Computed values

- Mg2SnZn2Te5 (Imm2): TASK mean electron effective mass 0.89 electron masses
- In2STe2 (Imm2): WC volume 32.4 Å³ per atom